Calculated properties

| formula | space group | case | method | ionization energy [eV] |
|---|---|---|---|---|
| CrOCl (chromium(III) oxychloride) | Pmmn, no. 59 | sheet, 3 layers | HSEsol | 7.5 |
| PbO (lead monoxide) | P4/nmm, no. 129 | sheet, 3 layers | r2SCAN+rVV10 | 4.4 |
| wurtzite Si$_{0.5}$Ge$_{0.5}$ | - | (11-20) surface plane, 3.9 Å film, hydrogen-capped | HSE06@PBE | 5.9 |
| Cd$_2$ZnTe$_3$ | P3m1, no. 156 | (11-20) surface plane, 4.6 Å film | PBE | 5.4 |